First-principles data

PdLi2Sb [F-43m, cubic], neutral Sb vacancy (V_Sb), 32-atom cell by r²SCAN => average outward displacement of the defect's nearest neighbors -0.189 Å, greatest distance moved by any host atom 0.558 Å
Y3As2Bi [P-3m1], neutral Bi vacancy, 24-atom cell by r²SCAN => average outward displacement of the defect's nearest neighbors 0.003 Å, greatest distance moved by any host atom 0.034 Å
In7GaTe2Se6 [P3m1], neutral Ga-on-Se antisite (site 6 of 6), 48-atom cell by r2SCAN+D3(BJ) => average outward displacement of the defect's nearest neighbors 0.140 Å, greatest distance moved by any host atom 0.183 Å
ZrPbK2Se4 [P2/m, monoclinic], neutral Pb vacancy (V_Pb), 32-atom cell by r²SCAN => average outward displacement of the defect's nearest neighbors 0.034 Å, greatest distance moved by any host atom 0.162 Å
ordered W0.875Mo0.125N [P2, monoclinic], neutral N vacancy (V_N) (site 3 of 3), 32-atom cell by r²SCAN => average outward displacement of the defect's nearest neighbors -0.034 Å, greatest distance moved by any host atom 0.097 Å
Zn3PdSr4 [Pmm2, orthorhombic], neutral Sr vacancy (V_Sr) (next to 2 Pd and 4 Zn), 32-atom cell by r²SCAN => average outward displacement of the defect's nearest neighbors 0.041 Å, greatest distance moved by any host atom 0.261 Å
Mg3Rh2NiIn3 [P-62m], neutral Mg-on-Rh antisite, 27-atom cell by r²SCAN => average outward displacement of the defect's nearest neighbors 0.106 Å, greatest distance moved by any host atom 0.268 Å
Co4LaCa [F-43m, cubic], neutral antisite Ca on the La sublattice (Ca_La), 24-atom cell by r²SCAN => average outward displacement of the defect's nearest neighbors -0.027 Å, greatest distance moved by any host atom 0.145 Å
Pb3Zr5 [P63/mcm, hexagonal], neutral antisite Pb on the Zr sublattice (Pb_Zr) (5-fold site), 32-atom cell by r²SCAN => average outward displacement of the defect's nearest neighbors 0.076 Å, greatest distance moved by any host atom 0.119 Å
ZnPtSc [Cmcm, orthorhombic], neutral antisite Pt on the Sc sublattice (Pt_Sc), 36-atom cell by r²SCAN => average outward displacement of the defect's nearest neighbors -0.027 Å, greatest distance moved by any host atom 0.135 Å
Cd4ZnSSe4 [R3m], neutral Cd vacancy (site 4 of 4), 30-atom cell by r²SCAN => average outward displacement of the defect's nearest neighbors -0.014 Å, greatest distance moved by any host atom 0.140 Å
In2BiSb3Te9 [P1, triclinic], neutral Te vacancy (V_Te) (site 7 of 9), 30-atom cell by rVV10 => average outward displacement of the defect's nearest neighbors 0.208 Å, greatest distance moved by any host atom 0.251 Å